Simulation summary

CCSD(T)//ωB97X-D3(BJ) predicts that the gas-phase dissociative ionization e⁻ + GeMe(OH)2 → GeMe(OH) + OH⁺ + 2 e⁻ (remark: not checked against measurements) has a thermochemical threshold E<sub>th</sub>(0 K) of 15.67 eV.

rev-vdW-DF2 predicts that Mo(cyclo[CCHCHCHCH])Cp adsorbed on Si-terminated tetragonal MoSi2(112) (remark: this method missed its lab check; some starts fell apart, so it may be short-lived) has a formation energy (reference species: Mo(s), CH<sub>4</sub>(g), H<sub>2</sub>(g)) of 9.75 eV.